Calculated properties

crystal & system & theory & remark & result \\
\hline
SiO$_{2}$(101) (α-cristobalite) with a surface hydroxyl density of 4.9 nm⁻² in the form of single silanols & etch step (*O)3SiF + FNO(g) → (*O)2SiF2 + *ONO (FNO breaking the Si-O back bond), 1.63 nm² cell & r²SCAN+rVV10 & this method missed its lab check on barriers; a lower path may exist & E$_{a}$ from the adsorbed state 0.79 eV; transition-state energy relative to the separated reactants 0.28 eV; E$_{b}$,rev 0.11 eV; overall activation barrier (maximum energy increase from any state to a subsequent one) 0.79 eV \\
H-terminated Si(100)-(2×1) (one H per dimer atom) & etch step (*Si)2(*SiH)SiF + HF(g) + H2O(g) → (*Si)(*SiH)SiF2 + *SiH + H2O(g) (HF breaking the Si-Si back bond, with H2O as the proton's relay; biaxially strained by -2%), 1.14 nm² cell & rev-vdW-DF2//r²SCAN+rVV10 & r2SCAN+rVV10 missed its lab check on barriers; a higher saddle may lie on the way; the saddle covers only a later part of the step & E$_{a}$ (from the adsorbed state) 1.28 eV; transition-state energy relative to the separated reactants 0.46 eV \\